Calculated properties

1. intermetallic Ta₃Nb₂Bi [Cmmm]: r2SCAN+D3(BJ)-ATM density of states within about 0.4 eV of the Fermi level 0.664 states/eV per atom, energy of mixing from Nb5Bi and Ta5Bi in the Cmmm structure 15.58 meV/atom
2. GaB2As2Sb [I-4m2]: DFT-PBEsol shear modulus (Hill average) 72.55 GPa, Young's modulus (Hill average) 174.7 GPa, elastic constant C11 205.0 GPa, elastic constant C12 24.84 GPa, elastic constant C13 61.00 GPa, elastic constant C33 183.1 GPa
3. EuAuGe [P-6m2]: M06-SX net moment 2.3 μB/atom
4. ordered Si₀.₅Sn₀.₅ [P6₃mc]: DFT-HSE06 lowest optical phonon at the zone centre (negative if imaginary) 38.31 cm⁻¹
5. ordered Mg₀.₂₅Cd₀.₂₅Hg₀.₂₅Zn₀.₂₅S [Pm]: GW (G0W0@r2SCAN) theoretical smallest direct gap 2.402 eV
6. BaAl2O4 [P6322], +1.8% shear strain between [1-100] and [0001]: DFT-r2SCAN theoretical band gap 4.6 eV; vs measured: unstrained BaAl2O4 (P63): band gap 5.8 eV (approximate)
7. AgGaSnS₄ (silver gallium tin sulfide) [I4̄]: DFT-PBEsol lowest optical phonon at the zone centre (negative if imaginary) 56.83 cm⁻¹, mean electronic relative permittivity 7.312, long-wavelength refractive index (mean over directions) 2.704
8. RbAlTe₂ (rubidium aluminum telluride) [C2/c]: r2SCAN+D3(BJ) theoretical smallest direct gap 2.740 eV